We ran GGA-PBEsol on tetragonal La-Ag-In compound La4AgIn (P4/mmm) and found that its incompressibility is 33 GPa.
We ran PET-OMat-S (machine-learned potential) on hexagonal zirconium chromium germanide ZrCrGe (P-62m) and found that its incompressibility is 141 GPa.
When monoclinic Mg6STe5 (C2/m) is calculated with PET-OMat-S (machine-learned potential), the incompressibility is 48 GPa.
When monoclinic AlCaSiO4F (C2/c) is calculated with GGA-PBEsol, the incompressibility is 131 GPa.
We ran SevenNet-l3i5 (machine-learned potential) on Cu2PSe4 (I-42m) and found that its incompressibility is 34 GPa.
We ran r²SCAN on cubic titanium nitride Ti4N (Pm-3m) and found that its incompressibility is 167 GPa.
We ran GGA-PBEsol on monoclinic BaNaBO3 (C2/m) and found that its incompressibility is 71 GPa.
We ran PET-OMAD-S (machine-learned potential) on hexagonal Cu6Ca6AsP3Sb2 (P-6) and found that its incompressibility is 74 GPa.
We ran EAM (force field) on tetragonal Ti-Fe-Pd compound Ti4FePd3 (P4/mmm) and found that its incompressibility is 124 GPa.
When ZrAg5 (P4/mmm) is calculated with GGA-PBEsol, the incompressibility is 117 GPa.
When ScHfIr2 (P4/mmm) is calculated with GGA-PBEsol, the incompressibility is 189 GPa.
When orthorhombic Sc-Ag-Ga compound ScAgGa (Immm) is calculated with SevenNet-0 (machine-learned potential), the incompressibility is 80 GPa.
When tetragonal Rh-Co compound Rh4Co5 (I4/mmm) is calculated with GGA-PBEsol, the incompressibility is 243 GPa.
We ran PET-MAD-S 1.6 (machine-learned potential) on tetragonal RhLaNP (P4/nmm) and found that its incompressibility is 146 GPa.
When tetragonal calcium magnesium fluoride CaMgF4 (I4_1md) is calculated with r²SCAN, the incompressibility is 83 GPa.
When Mg3RuPd2In3 (P-62m) is calculated with r²SCAN, the incompressibility is 92 GPa.
When tetragonal GaAgMgCaSe4 (I-4) is calculated with r²SCAN, the incompressibility is 47 GPa.
When cubic ordered K0.25Na0.75H (Pm-3m) is calculated with CHGNet 0.3.0 (machine-learned potential), the incompressibility is 27 GPa.
We ran GGA-PBEsol on HfNbMn2 (P4/mmm) and found that its incompressibility is 204 GPa.
When tetragonal Ti-Cu-Ni compound Ti4CuNi (P4/mmm) is calculated with PET-OMat-S (machine-learned potential), the incompressibility is 127 GPa.
When orthorhombic Cu-Zn-Ga compound CuZn3Ga (Cmcm) is calculated with PET-MAD-S 1.6 (machine-learned potential), the incompressibility is 87 GPa.
When rhombohedral cesium hexafluoroiodate(V) (CsIF6) (R-3) is calculated with GGA-PBEsol, the incompressibility is 9 GPa.
We ran GGA-PBEsol on Rh2Co3 (R-3m) and found that its incompressibility is 239 GPa.
When SrRhGa3 (I4mm) is calculated with PET-MAD-S 1.6 (machine-learned potential), the incompressibility is 66 GPa.
We ran r²SCAN on rhombohedral silver lanthanum oxide AgLaO2 (R-3m) and found that its incompressibility is 99 GPa.
When hexagonal Ta-Fe-Ga compound Ta2Fe3Ga (P6_3/mmc) is calculated with GGA-PBEsol, the incompressibility is 232 GPa.
We ran PET-OMat-S (machine-learned potential) on trigonal Co-Ni-Cu compound Co5NiCu4 (P3m1) and found that its incompressibility is 167 GPa.
We ran r²SCAN on Sc3Hf (Pmmn) and found that its incompressibility is 67 GPa.
When cubic SnTiSrBaO6 (F-43m) is calculated with GGA-PBEsol, the incompressibility is 168 GPa.
We ran MACE-MPA-0 (machine-learned potential) on orthorhombic Nb-V-Cr compound Nb2VCr (Cmmm) and found that its incompressibility is 195 GPa.
When tetragonal Co-Pd-Ni compound CoPd3Ni4 (I4/mmm) is calculated with SevenNet-l3i5 (machine-learned potential), the incompressibility is 194 GPa.
We ran MACE-MPA-0 (machine-learned potential) on orthorhombic ordered SnS0.5SeTe0.5 (Imm2) and found that its incompressibility is 30 GPa.